At the LDA level, As4 Fe2 K1 Mn2 Na1 [Cmm2, #35] shows a mean density of states in a window of roughly ±0.4 eV centred on E_F of 0.746 states/eV per atom, a spin polarisation in the vicinity of the Fermi level of -35.68 % and a maximum spin magnetic moment on a single atom of 1.489 Bohr magnetons.
According to PBE, C2 Nb1 Ta1 [R-3m, #166] has a mean density of states in a window of roughly ±0.4 eV centred on E_F of 0.346 states/eV per atom.
At the SCAN level, neutral interstitial gallium (Ga_i) in AuCu3-type LuGa3 (32 atoms/cell) (remark: doubtful) shows a mean density of states in a window of roughly ±0.4 eV centred on E_F of 0.309 states/eV per atom.
According to PBE, Sb substituting for Ta in a sheet of TaSe2 (14.3% Sb) has a mean density of states in a window of roughly ±0.4 eV centred on E_F of 0.448 states/eV per atom.
According to LAK, Hf1 N2 Zr1 [Pm, #6] has a mean density of states in a window of roughly ±0.4 eV centred on E_F of 0.299 states/eV per atom.
At the r²SCAN level, Pd11AuAl18 [P31m] shows a mean density of states in a window of roughly ±0.4 eV centred on E_F of 0.216 states/eV per atom.
According to PBEsol, substitutional sulfur on the carbon site (S_C) (next to 3 Ti and 3 V) in C2 N2 Ti3 V1 [R3m, #160] (12.5% S doping) has a mean density of states in a window of roughly ±0.4 eV centred on E_F of 0.362 states/eV per atom.
At the LDA+SOC level, RbSrAu10 [P6/mmm] (remark: doubtful) shows a mean density of states in a window of roughly ±0.4 eV centred on E_F of 0.333 states/eV per atom.
At the LDA level, the neutral phosphorus vacancy (VP) in As1 In3 P2 [P-3m1, #164] (24 atoms/cell) (remark: doubtful) shows a mean density of states in a window of roughly ±0.4 eV centred on E_F of 0.374 states/eV per atom.
According to LDA, In1 Na1 [Pm-3m, #221] has a mean density of states in a window of roughly ±0.4 eV centred on E_F of 0.449 states/eV per atom, a G_VRH of 8.96 GPa, a Hill Young's modulus E_H of 24.50 GPa and a ν_VRH of 0.367.
According to PBEsol, substitutional bismuth on the titanium site (BiTi) in delta-TiH2 [Fm-3m, #225] (1 out of 8) (remark: doubtful: the average over energy may be far from the value at the Fermi level itself, and can even change the other way) has a mean density of states in a window of roughly ±0.4 eV centred on E_F of 0.493 states/eV per atom.
At the LDA level, substitutional niobium on the tantalum site (NbTa) in As1 Si1 Ta1 [P4/nmm, #129] (1 out of 8) shows a mean density of states in a window of roughly ±0.4 eV centred on E_F of 0.248 states/eV per atom.
According to PBEsol, In substituting for Au in Au [Im-3m] (1 in 32) (remark: doubtful) has a mean density of states in a window of roughly ±0.4 eV centred on E_F of 0.284 states/eV per atom.
At the PBE+D3(BJ) level, orthorhombic CuSe2 shows a mean density of states in a window of roughly ±0.4 eV centred on E_F of 0.493 states/eV per atom.
At the PBE level, substitutional zirconium on the titanium site (ZrTi) in O3-NaTiO2 (1 out of 7) shows a mean density of states in a window of roughly ±0.4 eV centred on E_F of 0.293 states/eV per atom.
At the PBEsol level, Nb2 O9 Sr3 Ta1 [P-3m1, #164] shows a mean density of states in a window of roughly ±0.4 eV centred on E_F of 0.226 states/eV per atom and an excess enthalpy over a mechanical mixture of Pm-3m SrTaO3 and Pm-3m SrNbO3 of -6.543 meV atom⁻¹.
At the PBEsol level, Ge2 Pd3 Pt1 Si2 [Pm, #6] shows a mean density of states in a window of roughly ±0.4 eV centred on E_F of 0.290 states/eV per atom.
At the PBE level, substitutional cadmium on the copper site (CdCu) in L12 AlCu3 (1 out of 24) shows a mean density of states in a window of roughly ±0.4 eV centred on E_F of 0.296 states/eV per atom.
At the r²SCAN level, a neutral palladium-on-tin antisite defect (PdSn) in La2 Pd2 Sn1 Zn1 [Pc, #7] (24 atoms/cell) shows a mean density of states in a window of roughly ±0.4 eV centred on E_F of 0.604 states/eV per atom.
According to PBE+D3(BJ), substitutional lanthanum on the tantalum site (LaTa) in S4 Ta1 W1 [P-6m2, #187] (1 out of 4) has a mean density of states in a window of roughly ±0.4 eV centred on E_F of 0.289 states/eV per atom.
According to PBE, the neutral germanium vacancy (VGe) (next to 4 Ge) in Ge3 Sn1 [P-4m2, #115] (32 atoms/cell) has a mean density of states in a window of roughly ±0.4 eV centred on E_F of 0.288 states/eV per atom.
At the TPSS level, CdI2-type TiTe2 shows a mean density of states in a window of roughly ±0.4 eV centred on E_F of 0.477 states/eV per atom.
According to PBE+D3(BJ), Ta2SeS4 [C2/m] has a mean density of states in a window of roughly ±0.4 eV centred on E_F of 0.330 states/eV per atom and an excess enthalpy over a mechanical mixture of C2/m Ta2S5 and C2/m Ta2Se5 of -0.267 meV atom⁻¹.
According to LAK, As1 Au1 Cu2 S2 Se2 [Cmm2, #35] has a mean density of states in a window of roughly ±0.4 eV centred on E_F of 0.486 states/eV per atom.